Calculations on Ta((CH3)3CN)(N(CH3)2)(NH2) adsorbed on N-terminated ε-TaN(10-11) with rev-vdW-DF2 yield a net Bader charge on the adsorbate of -0.27 e, a work function change on adsorption (one adsorbate per 1.96 nm²) of -0.70 eV and a highest harmonic wavenumber of the adsorbate of 3458 cm-1.
With r2SCAN+rVV10, we obtain for Hf(NEtMe)4 adsorbed on TiN(111), with a full layer of O in the places of the next N (coverage 0.68 per nm², intact) (remark: an idealized termination; a bond of the surface opens) a net Bader charge on the adsorbate of 0.30 e and a work function change on adsorption of -2.13 eV.
Calculations on H₂S on CH₃-terminated Si(111), all top-layer Si dangling bonds capped by CH₃ (coverage 0.87 per nm², intact) with r2SCAN+rVV10 yield a net Bader charge on the adsorbate of 0.00 e and a vacuum level shift on adsorption of -0.02 eV.
Calculations on atomic I adsorbed on Si-terminated C54-TiSi2(111) precovered with 17.6 Ti per nm² (1.36 nm² cell) with rev-vdW-DF2 (remark: the program warned about an electronic state) yield a net Bader charge on the adsorbate of -0.70 e, a work function change on adsorption of 0.13 eV and a highest harmonic wavenumber of the adsorbate of 98 cm-1.
Calculations on CH₄ bound to hydroxylated bixbyite-phase Y₂O₃(111), areal density of bridging OH 3.1/nm² (coverage 0.52 per nm², intact) with r2SCAN+rVV10 yield a net Bader charge on the adsorbate of -0.03 e and a vacuum level shift on adsorption of -0.04 eV.
Calculations on AlEt3 adsorbed on bare amorphous InGaZnO4 (coverage 0.86 per nm², intact) with r2SCAN+rVV10 (remark: one small patch, and a learned potential made the glass; at best metastable, as a reacted form is lower in r2SCAN+rVV10) yield a net Bader charge on the adsorbate of 0.31 e and a vacuum level shift on adsorption of -0.54 eV.
Calculations on BuSH adsorbed on bare Mo(110) (coverage 0.89 per nm², intact) with r2SCAN+rVV10 (remark: at best metastable, as a reacted form is lower in r2SCAN+rVV10) yield a net Bader charge on the adsorbate of -0.24 e and a work function change on adsorption of -0.96 eV.
With rev-vdW-DF2, we obtain for atomic H coadsorbed with 4.0 preadsorbed CHC per nm² on Rh(111) (1.01 nm² cell) (remark: the surface itself rearranges) a net Bader charge on the adsorbate of -0.14 e, a work function change on adsorption of 0.02 eV and a highest harmonic wavenumber of the adsorbate of 1158 cm-1.
With rev-vdW-DF2, we obtain for the IrO[CH3C(NCH3)2] adsorbate on the (111) facet of Ir (Me-amd: N,N'-dimethylacetamidinate) a net Bader charge on the adsorbate of -0.10 e, a work function change on adsorption (one adsorbate per 1.03 nm²) of -1.46 eV and a highest harmonic wavenumber of the adsorbate of 3063 cm-1.
Calculations on 1,3-dimethylimidazol-2-ylidene adsorbed on W(110), with half a layer of O in threefold hollows (2×1) (coverage 0.88 per nm², intact) with r2SCAN+rVV10 yield a net Bader charge on the adsorbate of 0.13 e and a work function change on adsorption of -1.73 eV.
Calculations on OH adsorbed on Ni/Si-terminated NiSi(111) precovered with 10.4 O per nm² (1.16 nm² cell) with rev-vdW-DF2 (remark: the surface itself rearranges; the layer rearranges into a lower form than its reference; the search may have missed a lower arrangement of the layer; may include a further rebuilding of the surface) yield a net Bader charge on the adsorbate of -0.78 e, a work function change on adsorption of -0.03 eV and a highest harmonic wavenumber of the adsorbate of 3723 cm-1.
Calculations on CF2C(O)CHC(CF3)O adsorbed on Ru(0001) with rev-vdW-DF2 yield a net Bader charge on the adsorbate of -1.18 e, a work function change on adsorption (one adsorbate per 1.59 nm²) of 0.17 eV and a highest harmonic wavenumber of the adsorbate of 3092 cm-1.
Calculations on acetic acid adsorbed on GaN(0001), with NH2 on three in four of the top Ga atoms and NH3 on the rest (coverage 0.95 per nm², intact) with r2SCAN+rVV10 (remark: the slab has an unscreened polarization field; at best metastable, as a reacted form is lower in r2SCAN+rVV10) yield a net Bader charge on the adsorbate of -0.08 e and a vacuum level shift on adsorption of -0.06 eV.
With r2SCAN+rVV10, we obtain for WF₆ on fluorinated monoclinic HfO₂(001) with F_br at 7.6 nm⁻² (coverage 0.95 per nm², intact) (remark: one of several forms of this termination; the surface is metastable, as it has a lower form) a net Bader charge on the adsorbate of -0.29 e and a vacuum level shift on adsorption of 0.26 eV.
With r2SCAN+rVV10, we obtain for SiHCl3 adsorbed on amorphous SiO2 with 4.1 Si-CH3 per nm² (coverage 0.69 per nm², intact) (remark: one small patch, and a learned potential made the glass) a net Bader charge on the adsorbate of 0.01 e and a vacuum level shift on adsorption of 0.12 eV.
Calculations on EtOH adsorbed on β-Si3N4(0001) with 6.0 NH2 and 6.0 NH per nm² (coverage 0.67 per nm², intact) with r2SCAN+rVV10 yield a net Bader charge on the adsorbate of -0.04 e and a vacuum level shift on adsorption of 0.17 eV.
With rev-vdW-DF2, we obtain for surface-bound SiCl₂F on silicon-terminated tetragonal MoSi₂(112) a net Bader charge on the adsorbate of -0.31 e, a work function change on adsorption (one adsorbate per 1.24 nm²) of 0.49 eV and a highest harmonic wavenumber of the adsorbate of 847 cm-1.
Calculations on WO₂Cl₂(ads) on clean Cu(111) (coverage 1.14 per nm², intact) with r2SCAN+rVV10 (remark: at best metastable, as a reacted form is lower in r2SCAN+rVV10) yield a net Bader charge on the adsorbate of -0.19 e and a work function change on adsorption of -0.16 eV.
Calculations on BC adsorbed on Si-terminated PtSi(011) (axes b < a < c) with rev-vdW-DF2 (remark: the surface itself rearranges) yield a net Bader charge on the adsorbate of -1.12 e, a work function change on adsorption (one adsorbate per 1.58 nm²) of -0.07 eV and a highest harmonic wavenumber of the adsorbate of 1273 cm-1.
Calculations on SiBr₄ adsorbate on a clean NiAl(110) substrate (coverage 1.08 per nm², intact) with r2SCAN+rVV10 (remark: at best metastable, as a reacted form is lower in r2SCAN+rVV10) yield a net Bader charge on the adsorbate of -0.04 e and a work function change on adsorption of -0.27 eV.
With rev-vdW-DF2, we obtain for CoH(tmeda)Cl adsorbed on Co(0001) (tmeda: tetramethylethylenediamine) (remark: some starts fell apart, so it may be short-lived) a net Bader charge on the adsorbate of -0.22 e, a work function change on adsorption (one adsorbate per 1.33 nm²) of -1.65 eV and a highest harmonic wavenumber of the adsorbate of 3042 cm-1.
With rev-vdW-DF2, we obtain for CH₂ adsorbed on the Si-terminated TiSi(210) surface (b < c < a) a net Bader charge on the adsorbate of -1.16 e, a work function change on adsorption (one adsorbate per 0.97 nm²) of -0.21 eV and a highest harmonic wavenumber of the adsorbate of 2895 cm-1.
With r2SCAN+rVV10, we obtain for ZnEt2 adsorbed on fluorinated wurtzite ZnO(10-10), with 11.9 F per nm² (coverage 0.50 per nm², intact) (remark: the surface is metastable, as it has a lower form; a bond of the surface opens) a net Bader charge on the adsorbate of 0.31 e and a vacuum level shift on adsorption of -0.75 eV.
Calculations on CF₂CCHC(CF₂)O adsorbed on Al-terminated theta-CuAl₂(001) with rev-vdW-DF2 (remark: some starts fell apart, so it may be short-lived) yield a net Bader charge on the adsorbate of -3.77 e, a work function change on adsorption (one adsorbate per 1.83 nm²) of 0.72 eV and a highest harmonic wavenumber of the adsorbate of 3009 cm-1.